H-Ge(111) surface with each top Ge atom singly terminated, etch step (*Ge)GeH2(OH) + H2O(g) → *GeH + GeH2(OH)2(g) (H2O breaking the last Ge-Ge back bond), 1.25 nm² cell by transition-state theory on HSE06-D3(BJ)//r²SCAN+rVV10 with a CCSD(T) cluster correction (remark: r2SCAN+rVV10 missed its lab check on barriers) -> log10 of the rate of passage through the TS in s⁻¹ per free site from the gas-phase reactant at 1 Torr and 25 °C -23.5, log10 of the rate of passage through the TS in s⁻¹ per free site from the gas-phase reactant at 1 Torr and 250 °C -12.5, log10 of the rate of passage through the TS in s⁻¹ per free site from the gas-phase reactant at 1 Torr and 600 °C -6.5, log10 of the rate constant in s⁻¹ for passage from the adsorbed state through the TS at 25 °C -18.0, log10 of the rate constant in s⁻¹ for passage from the adsorbed state through the TS at 250 °C -5.5
amorphous SiO₂ with 4.1 OH groups per square nanometer, reaction O-Si(OMe)3* + H2O → O-Si(OH)(OMe)2* + MeOH (co-reactant's ligand exchange; following O-H* + Si(OMe)4 → O-Si(OMe)3* + MeOH; the grafted Si is bonded to one O of the surface), 1.45 nm² cell by transition-state theory on r²SCAN+rVV10 (remark: this method missed its lab check on barriers; a higher saddle may lie on the way; one patch of a glass that a learned potential made) -> log rate (base 10, s⁻¹ per free site) with the gas at 1 Torr as the initial state, at 100 °C -5.0, log rate (base 10, s⁻¹ per free site) with the gas at 1 Torr as the initial state, at 200 °C -3.8, log rate (base 10, s⁻¹ per free site) with the gas at 1 Torr as the initial state, at 300 °C -3.0, log rate (base 10, s⁻¹ per free site) with the gas at 1 Torr as the initial state, at 400 °C -2.4, common logarithm of the rate constant in s⁻¹ for the adsorbed reactant to cross the barrier at 100 °C -1.0, common logarithm of the rate constant in s⁻¹ for the adsorbed reactant to cross the barrier at 200 °C 1.5